r2SCAN meta-GGA predicts that Mn5Ru3 (Cmmm) has a mean net atomic charge of Mn from Bader analysis of 0.47 e and a mean net atomic charge of Ru from Bader analysis of -0.78 e. r2SCAN+rVV10 predicts that In2Hg5Se8 (I-4m2, #119) has a mean net atomic charge of Hg from Bader analysis of 0.40 e, a mean net atomic charge of In from Bader analysis of 1.13 e and a mean net atomic charge of Se from Bader analysis of -0.53 e. r2SCAN meta-GGA gives Zn8Hf (I4/mmm, #139) a mean net atomic charge of Hf from Bader analysis of 1.30 e and a mean net atomic charge of Zn from Bader analysis of -0.16 e. r2SCAN meta-GGA predicts that Y4N2S (C2/m, #12) has a mean net atomic charge of Y from Bader analysis of 1.53 e, a mean net atomic charge of N from Bader analysis of -2.09 e and a mean net atomic charge of S from Bader analysis of -1.71 e. r2SCAN meta-GGA predicts that AlAu (Pnma, #62) has a mean net atomic charge of Au from Bader analysis of -1.88 e and a mean net atomic charge of Al from Bader analysis of 1.88 e. r2SCAN meta-GGA gives PbCa (P4/mmm, #123) a mean net atomic charge of Ca from Bader analysis of 1.32 e and a mean net atomic charge of Pb from Bader analysis of -1.32 e. r2SCAN meta-GGA predicts that TiHfSc2As4 (P2/m, #10) has a mean net atomic charge of Sc from Bader analysis of 1.64 e, a mean net atomic charge of Hf from Bader analysis of 1.81 e, a mean net atomic charge of Ti from Bader analysis of 1.48 e and a mean net atomic charge of As from Bader analysis of -1.64 e. r2SCAN+rVV10 predicts that ScYSrTe4 (P2/m, #10) has a mean net atomic charge of Sr from Bader analysis of 1.48 e, a mean net atomic charge of Y from Bader analysis of 1.85 e, a mean net atomic charge of Sc from Bader analysis of 1.72 e and a mean net atomic charge of Te from Bader analysis of -1.26 e. r2SCAN meta-GGA gives UBeCsN3 (P2_1/m, #11) a mean net atomic charge of Cs from Bader analysis of 0.80 e, a mean net atomic charge of Be from Bader analysis of 1.71 e, a mean net atomic charge of U from Bader analysis of 2.52 e and a mean net atomic charge of N from Bader analysis of -1.68 e. r2SCAN meta-GGA gives In4Pt2Pd3 (C2/m, #12) a mean net atomic charge of Pd from Bader analysis of -0.40 e, a mean net atomic charge of Pt from Bader analysis of -0.91 e and a mean net atomic charge of In from Bader analysis of 0.75 e. r2SCAN meta-GGA gives MnSrLi3N3 (R-3, #148) a mean net atomic charge of Li from Bader analysis of 0.86 e, a mean net atomic charge of Sr from Bader analysis of 1.47 e, a mean net atomic charge of Mn from Bader analysis of 1.18 e and a mean net atomic charge of N from Bader analysis of -1.74 e. r2SCAN+rVV10 predicts that Ta2RhSe6 (C2/m) has a mean net atomic charge of Rh from Bader analysis of 0.22 e, a mean net atomic charge of Ta from Bader analysis of 1.83 e and a mean net atomic charge of Se from Bader analysis of -0.65 e.